crystal & space group & system & theory & RPBE molecular adsorption energy of H$_{2}$ [eV] \\
\hline
Zn$_{2}$Ni$_{5}$Si & I4/mmm, No. 139 & (114) surface & RPBE & -0.12 \\